Computed values

We ran HSE06 on orthorhombic Y₂LiO₃H (No. 71) and found that its theoretical minimum direct band gap is 4.629 eV and its harmonic mean of the directional hole effective masses is 0.772 mₑ.
We ran B3LYP on trigonal AlSiP (No. 156) and found that its theoretical minimum direct band gap is 3.402 eV.